First-principles data

## alpha-GaN, complex of a Sn substitutional on Ga and a Ca substitutional on Ga, charge +1, spin 1/2, about C1 symmetry, nucleus: Ga with 4 N at 1.93 to 1.95 Å, 4.65 Å from the atom with the most spin
HSE06 results
remark: the sign means little, as η is near 1
nuclear quadrupole coupling constant (NQCC) of gallium-69: 4.84 MHz
asymmetry parameter of the electric-field-gradient (EFG) tensor: 0.96